Calculated properties

trigonal CdHgZnTe3 in P3m1, No. 156; PBEsol; B0 44 GPa